Simulation summary

1. KSrBiO3 (P-3): DD-r²SCANH with spin-orbit coupling difference between the lowest direct and fundamental band gaps (E_dir − Eg) in DD-r2SCANH 0.25 eV
2. K2MnTe2 (Ibam): r²SCAN+rVV10 maximum atomic magnetic moment μ_max 4.28 Bohr magnetons, saturation magnetization 0.00 T, min(E_non-FM) − EFM -132 meV per magnetic atom